Computed values

r2SCAN+U predicts that CrGe2O6 (space group No. 136) has a theoretical density of 5.78 g/cm^3.
r2SCAN gives Pt8Ag (space group No. 162) a shear modulus of 65 GPa and a Young's modulus E of 179 GPa.